r²SCAN+D4 run on Cs2STe2Zn2 (C2/m) finished: ΔEf = -1.01 eV per atom
GGA-PBEsol run on BiF6Rb3 (R3), neutral Rb vacancy defect (site 2 of 3), 30-atom simulation cell finished: theoretical widest band gap in the vicinity of the Fermi level = 4.800 eV, theoretical energy separation between the highest filled and lowest empty states = 0.075 eV
r²SCAN run on Rb2WClI3Br2 (Cm) finished: ΔEf = -1.16 eV per atom
r²SCAN run on CaCu2O3 (Pmmn) finished: cell volume per atom = 12.2 Å3/atom